Simulation summary

- metal-insulator-metal stack (monoclinic HfO2(001), TaN(001) electrodes), Ta atom (bonded to 5 N at 2.08 to 2.75 Å and 1 Cl at 2.48 Å; bonded to the added Cl; in the electrode's outer plane) at Cl on O's site (2.2 Å into the monoclinic HfO2(001) from the electrode's outer plane) in a stack: r²SCAN ΔSCF (remark: atoms' shifts narrowly missed their lab check; one small model of the interface; the stack has a lower, rebuilt form) core-level Ta 4f binding-energy shift (relative to the same atom without the defect) -0.15 eV